Formula & Symmetry & System & Method & Einstein frequency along the stiffest axis (all other atoms fixed) [cm⁻¹] & Einstein wavenumber along the intermediate principal axis (all other atoms fixed) [cm⁻¹] & Lowest vibrational wavenumber from the single-atom partial Hessian (all other atoms frozen) [cm⁻¹] \\
\hline
3C-SiC & F-43m & C on Si's site next to P on Si's site, 3C polytype, charge +1, Cs symmetry, atom: the defect's C, with 4 C as neighbours & r2SCAN & 703 & 693 & 653 \\